Compound	System	Method	Remark	Result
amorphous Si2N2O with 1.7 NH2, 3.4 OH and 3.4 NH per nm²	surface N atom (bonded to 2 H and Si, and to C of the adsorbate; donating an H bond to N; 0.6 Å below the adsorbate-free surface's top heavy atom) beside intact adsorbed acetone, coverage 0.85 per nm²	r2SCAN+rVV10	one small patch, and a learned potential made the glass; the surface is metastable, as it has a lower form	bond distance R(N–H) 1.02 angstrom; bond distance R(N–Si) 2.09 angstrom; bond length between surface N and adsorbate C 1.48 angstrom; length of the hydrogen bond donated to nitrogen, measured between H and the acceptor 2.17 angstrom
bare β-Si3N4 (0001) surface	N atom (bonded to H and 2 Si, and to Si of the surface) of intact adsorbed SiMe3(NHSiMe3), surface coverage 0.67 nm⁻²	r2SCAN+rVV10	the surface is metastable, as it has a lower form; at best metastable, as a reacted form is lower	bond distance R(N–H) 1.03 angstrom; min. N-Si bond distance 1.88 angstrom; maximum N–Si bond length 1.89 angstrom; distance from adsorbate N to the bonded surface Si atom 1.89 angstrom; vertical position with respect to the top non-H surface atom prior to adsorption 1.6 angstrom
fully NH-covered TiN(111), with NH on the N sites that continue the bulk lattice	surface N atom (bonded to H and 3 Ti, and to In of the adsorbate; 0.1 Å above the adsorbate-free surface's top heavy atom) beside the adsorbed product of the step N-H* + InMe3 → N-InMe2* + CH4, surface coverage 1.08 nm⁻²	r2SCAN+rVV10	an idealized termination; the product may have lower forms	bond distance R(N–H) 1.02 angstrom; min. N-Ti bond distance 2.09 angstrom; maximum N–Ti bond length 2.20 angstrom; bond length between surface N and adsorbate In 2.40 angstrom